First-principles data

orthorhombic ordered Ta0.5Nb0.5BiO5 (Amm2) by HISS (remark: without LO-TO splitting) => top zone-centre optical mode 980 cm-1
cubic N1 Ni3 Sn1 (Pm-3m) by optB88-vdW (remark: without LO-TO splitting) => top zone-centre optical mode 479 cm-1
rhombohedral Au1 Cl1 O2 Sr2 (R-3m) by MACE-MPA-0 (machine-learned potential) (remark: without LO-TO splitting) => top zone-centre optical mode 471 cm-1
tetragonal ordered ZrSiTe0.5Se0.5 (P4mm), +2% (110) biaxial strain, out-of-plane dimension fixed by PET-OMAD-S (machine-learned potential) (remark: without LO-TO splitting) => top zone-centre optical mode 308 cm-1
trigonal Pt1 Sn1 Te6 Ti1 (P3m1) by HSE06+D3(BJ) (remark: without LO-TO splitting) => top zone-centre optical mode 274 cm-1
L12 Fe3Ga (Pm-3m), ε_biax = +1% in the (001) plane by HSE06 (remark: without LO-TO splitting) => top zone-centre optical mode 292 cm-1
orthorhombic Al1 V2 (Cmcm), under 6 GPa by PET-OMat-S (machine-learned potential) (remark: without LO-TO splitting) => top zone-centre optical mode 402 cm-1
NiAs-type chromium monoselenide (P63/mmc) by BEEF-vdW (remark: not the ground state; without LO-TO splitting) => top zone-centre optical mode 236 cm-1